Calculated properties

| Formula | System | Method | Mean Bader charge of Ba [e] | Mean Bader charge of Hf [e] | Mean Bader charge of Zr [e] | Mean Bader charge of O [e] |
|---|---|---|---|---|---|---|
| antipolar orthorhombic (Pbca) Hf$_{0.5}$Zr$_{0.5}$O$_{2}$ doped with 6.25 cat.% Ba, charge-compensated by oxygen vacancies on 3.12% of the O sites | clamped to the polar phase's (111) plane at +2% biaxial strain, in its own lowest orientation, one quasi-random Hf15Zr15Ba2O62 cell | r2SCAN+rVV10 | 1.55 | 2.72 | 2.68 | -1.36 |